First-principles data

Q: What does DFT-r2SCAN give for layered hexagonal (held flat) AlN with Mg on 4.17% of the cation sites and Ta on 2.08% of the cation sites (stress-free, one quasi-random Al45Mg2TaN48 cell) (remark: not checked against measurements)?
A: The lattice constant a is 3.311 Å and the c is 4.161 Å.